First-principles data

At the r2SCAN+rVV10//rev-vdW-DF2 level, the reaction Ni(iPr-dad)2* → Ni(CH3CH(CH3)NCHCHNC(CH3)CH3)(iPr-dad)* + H* on Al/Ni-terminated NiAl(110) precovered with 7.3 CH3 per nm² (1.64 nm² cell, iPr-dad: 1,4-diisopropyl-1,4-diazabutadiene) (remark: the same calculation in rev-vdW-DF2 missed its lab check on clean surfaces' barriers; the barrier may be too high, as the path starts above the reactants' lowest state) shows a forward activation barrier from the adsorbed reactant of 1.01 eV, an apparent activation energy relative to the gas-phase reactant of 0.22 eV and an E_TS(covered) − E_TS(clean), both relative to the gas phase of 1.17 eV. At the HSE06 on r2SCAN geometries level, an O atom (bonded to 3 Ga at 1.89 to 2.14 Å) in Ga2O3 in the amorphous state (defect-free, quenched sample 5) (remark: such values missed their lab check; a learned potential made the glass) shows a ¹⁷O QCC (C_Q) of 4.95 MHz. According to PBEsol on r2SCAN geometries, Ag at a substitutional site (Ag(Ta)) in Ta (tantalum) (#136) (the lowest of the inequivalent sites) (remark: not checked against measurements) has a dissolution energy of Ag, referenced to bulk Ag of 0.55 eV. According to optB88-vdW on rev-vdW-DF2 geometries, an ordered monolayer of the alkyne C20H38 (R-C≡CH → RCC* + ½ H2, R = octadecyl) on bare (100) surface of TiN (3.2 molecules per nm², 2 per cell) (remark: this kind of calculation missed its lab check; such changes were mostly too negative; noisy by about 0.05 eV) has a work function shift ΔΦ on coating of 0.76 eV. According to rev-vdW-DF2 on r2SCAN+rVV10 geometries, one He atom in WO3 in the amorphous state (at one cell's lowest site, centred 3.51 Å from the nearest atom of the undisturbed glass, closest contact He to O 3.50 Å) (remark: not checked against measurements; a learned potential made the glass; its cells are open ones, with large voids) has a solution energy E_sol (gas-phase reference, negative = bound) of -0.03 eV. At the HISS + transition-state theory with a kT/h prefactor level, an O vacancy near the interface of GeO2 on Ge(001) (2.1 Å into the amorphous GeO2 from interface 1, total charge +1, reaction: Ge-H-Ge → Ge-Ge + H on a nearby anion) (remark: one path at one site in one model; not checked against measurements) shows a base-10 logarithm of the zero-point-corrected forward rate in s⁻¹ at 125 °C of -6.1 and a base-10 logarithm of the zero-point-corrected forward rate in s⁻¹ at 400 °C of 1.9. At the r2SCAN level, an extra Ge atom in amorphous Cu50Zr50 (relaxed from the largest voids, mean over sites) (remark: this method missed its lab check; a learned potential made the glass; other atoms move most in some hops; single hops understate the barrier to diffusion) shows a minimum single-hop barrier of 0.80 eV. At the PBEsol level, the band of the twist of SiH2 bonded to I and N (mixed with the bend of NH bonded to two Si; one mode per cell) at the reacting site after the step N-H* + SiH2I2 → N-SiH2I* + HI on β-Si3N4(0001) with NH2 and NH coverages of 6.0 and 6.0 nm⁻² (1.5 nm² cell) (remark: not checked against measurements; the product may have lower forms; rough, from few k-points) shows an I_IR per cell (in-plane, x + y) of 150 km/mol. At the binary-encounter-Bethe (BEB) theory on Hartree-Fock orbitals with an ωB97M-V threshold level, gaseous GeH3(NCO) (name: (isocyanato)germane) (remark: this method missed its lab check) shows a σ_max (total electron-impact ionization) of 8.14 Å². According to HSE06, a C atom occupying an O lattice site (C(O)) in α-niobium dioxide (#88) (on the 16f site with 3 Nb neighbours at a mean 2.04 Å) has a shortest C–Nb bond length, q = 0 of 1.93 angstrom, a displacement of C from the lattice site in charge state 0 of 0.17 angstrom, a shortest C–Nb bond length, q = -1 of 1.94 angstrom, a displacement of C from the lattice site in charge state -1 of 0.16 angstrom, a shortest C–Nb bond length, q = -2 of 1.90 angstrom and a displacement of C from the lattice site in charge state -2 of 0.24 angstrom. At the ωB97M-V/C-PCM//B3LYP-D4 level, HF-induced Si–Si bond scission in the silicon model cluster SiH2(SiH3)–SiH3 in the aqueous phase (2 further explicit waters, etchant at 1 mol/L, associative path) (remark: this method missed its lab check; the change with temperature is unreliable) shows a log10 of the per-bond transition state theory rate in s⁻¹ at 80 °C in 1 M etchant of -9.7. According to r2SCAN+rVV10//rev-vdW-DF2, the reaction Al(CH3CH(CH2)CH3)3Cl* → Al(CH3CH(CH2)CH3)2Cl* + CH3CH(CH2)CH3* on Al-terminated Ni2Al3(10-11) (remark: the same calculation in rev-vdW-DF2 missed its lab check; an earlier saddle may be higher) has a forward activation barrier from the adsorbed reactant of 0.55 eV. At the PBEsol level, monolayer Si2SSe in the SnS structure, Si and S on top, Si and Se at the bottom (in a form with no polar shift, on its own relaxed lattice) (remark: not checked against measurements; the gap closes away from the polar form, so it's sensitive to the k-mesh; the gap closes, so it's sensitive to the k-mesh) shows a total energy minus that of the polar form of 79.00 meV per 4-atom cell. At the r2SCAN level, the Mo-O pair (Mo on Ru's site and interstitial O) in Ru (P63/mmc) (96-site supercell, 2.78 Å apart, sharing 3 host neighbours, O beside 4 Ru) shows a shortest O-Ru interatomic distance of 1.88 angstrom. At the HSE06 level, a vacant oxygen site near the boundary between the Al2O3 overlayer and indium-terminated InP(001) (4.6 Å into the amorphous Al2O3 from interface 1, the upper cation-terminated (001) face of InP against Al2O3, at a site bonded to 3 Al, Fermi level at the VBM of InP, against O2 molecules) (remark: one site in one model; a charge may be bound only by the small cell; not checked against measurements) shows a ΔE_f, charge state +1 of 3.71 eV. At the TASK level, H-decorated O vacancy near the interface of amorphous HfO2 on amorphous SiO2 (1.5 Å into the amorphous SiO2 from interface 1) (remark: one site in one model; shallow levels aren't counted; the passivant doesn't stay bonded at the defect; the defect moves or rebonds away from this site; includes a wider rearrangement of the stack; its depth differs with its charge) shows a stable charge state q at E_F = E_V (amorphous HfO2) of 3 e and a defect charge state with the Fermi level at the conduction band edge of amorphous HfO2 of -1 e.